First-principles data

| crystal | space group | case | method | remark | result | observed |
|---|---|---|---|---|---|---|
| InScBaSi2 | Cmmm | -1.2% biaxial strain parallel to (001) | PBE | doubtful | total energy per atom referenced to zero strain 1.446 meV atom⁻¹ | - |
| PtFeSr | Imma | -2.4% uniaxial strain parallel to [100] | PBEsol | - | mean atomic volume 18.4 Å3/atom | - |
| MoNbN2 | P-3m1 | +0.8% biaxial strain parallel to (0001) | PBE | - | electronic density of states near the Fermi level (within about 0.2 eV) 0.412 states/eV per atom; average vF 5.717 10⁵ m/s; total energy per atom referenced to zero strain 2.565 meV atom⁻¹; mean biaxial stress (tension positive) 5.035 GPa | - |
| InAgAu2Sn2 | Immm | - | LDA | - | electronic density of states near the Fermi level (within about 0.2 eV) 0.419 states/eV per atom | - |
| GeSi5 | P3m1 | +2.25% biaxial strain parallel to (0001) | PET-OMat-S (machine-learned potential) | - | mean atomic volume 21.7 Å3/atom | - |
| InNi2YLu | Amm2 | +2% biaxial strain parallel to (100) | MACE-MPA-0 (machine-learned potential) | - | total energy per atom referenced to zero strain 5.511 meV atom⁻¹; mean biaxial stress (tension positive) 2.160 GPa | - |
| Ruddlesden-Popper ZrBa2O4 | - | - | LDA | - | theoretical smallest direct gap 3.122 eV | - |
| AuLi2KO2 | I4mm | +1.5% uniaxial strain parallel to [110] | PBE | - | theoretical band gap Eg 2.66 eV | - |
| Pt3S2Se4 | C2/m | -2.4% biaxial strain parallel to (001) | optB88-vdW | doubtful: it relaxed to a cell whose proportions differ from the given one's by over 8%; without LO-TO splitting | highest optical phonon frequency at Γ 323 cm-1 | - |
| GaP | R-3m | -0.75% biaxial strain parallel to (0001) | GFN1-xTB (tight binding) | - | total energy per atom referenced to zero strain 0.945 meV atom⁻¹; mean biaxial stress (tension positive) -0.870 GPa | - |
| MnInSrO4 | I4mm | - | PBEsol | not the ground state | ΔEf -1.92 eV per atom | - |
| Ge2Si5C | Pm | - | SCAN | - | electronic density of states near the Fermi level (within about 0.2 eV) 0.088 states/eV per atom | - |
| ordered Hg0.25Zn0.75S | P3m1 | - | PBEsol | - | mean atomic volume 20.7 Å3/atom | - |
| ZnF2 | P3_121 | - | GW (G0W0@PBE) | - | theoretical band gap Eg 7.53 eV | ZnF2 (P42/mnm): band gap = 7.0 eV |
| Ga3PNSb | Cm | - | MACE-MPA-0 (machine-learned potential) | - | mean atomic volume 19.7 Å3/atom | - |
| ordered MoS0.5Te1.5 | Imm2 | +0.5% biaxial strain parallel to (010) | rev-vdW-DF2 | - | me* 0.66 m_0 | - |
| PbS | Cmcm | - | r²SCAN | doubtful | me* 0.24 m_0 | PbS (Fm-3m): electron mass = 0.16 m_e (300 K, n-type, 1-17e17 cm-3, apparent Faraday mass assuming spherical energy surfaces, Faraday rotation) |
| VNb4Si | P4/mcc | - | PBE | - | mean atomic volume 16.9 Å3/atom | - |
| zinc-blende BeSe | - | under uniaxial strain of +2% in the [110] direction, other dimensions fixed | PBEsol | - | average nearest-neighbor distance 2.230 Å; minimum distance from Be to its nearest neighbors 2.230 Å; maximum first-shell Be–neighbour separation r_max 2.247 Å | - |
| Hf3TaSi3Ge | Pm | - | WC | doubtful: it includes the strain energy of another functional's geometry | ΔEf -0.71 eV per atom | - |
| NiCu2S3 | P-6m2 | - | r²SCAN | - | net magnetic moment μ 0.18 Bohr magnetons per atom | - |
| Ge5Si7 | Cm | - | MACE-MPA-0 (machine-learned potential) | - | ΔEf 0.01 eV per atom | - |
| NiCoV2Si2 | R3m | - | PBEsol | - | mean atomic volume 13.0 Å3/atom | - |
| BiSbSeTe2 | - | free-standing 2D crystal | PBE+D4 | - | theoretical band gap Eg 0.96 eV | - |
| L12 Cu3Au | Pm-3m | on the lattice of Co3Au | PET-OMat-S (machine-learned potential) | - | longitudinal wave speed cL in a polycrystal 4.528 km/s; aggregate shear-wave velocity VS 2.052 km/s; Debye temperature derived from elastic moduli 295.5 K | unstrained Cu3Au (Pm-3m): Debye temperature = 285 K (calorimetric, ordered) |
| cubic perovskite PbSnO3 | Pm-3m | +2% uniaxial strain along [001] | LDA (VWN) | - | me* 0.23 m_0 | - |
| Sn2VWS8 | C2/m | -0.75% uniaxial strain parallel to [010] | PBEsol | - | maximum first-shell Sn–neighbour separation r_max 2.630 Å; mean transverse strain ε_trans 0.182 % | - |
| HfGeN2 | C2/m | - | PBE | - | mean atomic volume 12.8 Å3/atom | - |
| PdIr2 | I4/mmm | +1.6% biaxial strain parallel to (001) | PBE+SOC | - | electronic density of states near the Fermi level (within about 0.2 eV) 1.213 states/eV per atom; average vF 3.858 10⁵ m/s | - |
| Co8AlMo2Ti | P3m1 | - | EAM (force field) | - | mean atomic volume 13.1 Å3/atom | - |
| HfGeO4 | I4_1md | using the HfSnO4 cell parameters | PBEsol+U | - | theoretical band gap Eg 0.92 eV | - |
| PbGeSi6 | P3m1 | - | PBE | - | ΔEf 0.20 eV per atom | - |